Calculated properties

Formula  Symmetry  Functional  Mean plasma frequency [eV]
ThCoB₄  P4/mmm, tetragonal  r2SCAN, from the Fermi surface  4.04
V3C  I-4  r2SCAN, from the Fermi surface  2.01
Hf2IrGe  Pmc21  r2SCAN, from the Fermi surface  2.80
SmAu₂Ge₂  I4/mmm, tetragonal  r2SCAN, from the Fermi surface  5.19
SrAg₂Zn₂  I4/mmm, tetragonal  r2SCAN, from the Fermi surface  5.83
CoRh  Pm3̄m, cubic  r2SCAN, from the Fermi surface  6.94
ZrRhSn  P6̄2m, hexagonal  r2SCAN, from the Fermi surface  2.68